Task: estimate the PBEsol result for the (010) facet of MgZn₃O₄ (space group Cm) (6.5 Å thick film).
Answer: valence band maximum below the vacuum level 5.90 eV

Task: estimate the r2SCAN result for a sheet of BiSb₃Te₆.
Answer: valence band maximum below the vacuum level 4.72 eV

Task: estimate the PBE result for the (001) surface of diamond-cubic Ge (space group Fd-3m) (18.7 Å film, hydrogen-capped).
Answer: valence band maximum below the vacuum level 4.46 eV

Q: What does PBE give for a sheet of HfSe₂?
A: The valence band maximum below the vacuum level is 5.43 eV.

Q: What does r2SCAN+D4 give for the (101̄0) facet of 2H-SiC (film thickness: 5.3 Å, termination: H)?
A: The valence band maximum below the vacuum level is 5.25 eV.

Task: estimate the PBE0@PBE result for the (110) facet of ZrGeTe₄ (space group Cmc2₁) (3.9 Å thick film).
Answer: valence band maximum below the vacuum level 5.82 eV

Q: What does LDA give for a sheet of MnBi₂Te₄?
A: The valence band maximum below the vacuum level is 5.01 eV.

Q: What does PBE give for a sheet of orthorhombic MoO₃ (1 layer thick)?
A: The valence band maximum below the vacuum level is 8.10 eV.
Experimentally, MoO3 (Pnma) has an ionisation energy of 9.5 eV.